Calculated properties

Crystal & Case & Functional & Remark & Ga 2p BE shift vs. mean Ga BE of the defect-free film [eV] \\
\hline
Ga-Zn-O in the amorphous phase (Ga:Zn at. ratio 2:1) & Ga atom (neighbours O at 1.89, 1.91, 1.92, 1.99 and 2.10 Å; nearest metal Zn at 2.73 Å; 3.94 Å from the defect) at an O vacancy (charge +2; the missing O was bonded to 2 Ga and 1 Zn; nearest metals Ga at 1.9 Å, Ga at 2.0 Å, Zn at 2.0 Å, Zn at 3.2 Å and Ga at 3.3 Å) & r2SCAN ΔSCF & not checked against measurements; a learned potential made the glass; includes a lasting rearrangement of the glass; without the cell's charged background, about 0.2 eV higher per unit of positive charge & 0.15 \\
Ga-Zn-O in the amorphous phase (Ga:Zn at. ratio 5:1) & Ga atom (neighbours O at 1.90, 1.92, 1.94 and 2.05 Å; H at 1.60 Å; nearest metal Ga at 2.80 Å; 1.6 Å from the defect) at two interstitial H from a split H2 (charge 0; as one H on metal and a hydroxyl; the metals nearest to either H are Ga at 1.6 Å, Ga at 2.4 Å, Ga at 2.5 Å, Zn at 2.8 Å and Ga at 3.0 Å) & LAK ΔSCF on r2SCAN geometries & not checked against measurements; a learned potential made the glass & -0.50 \\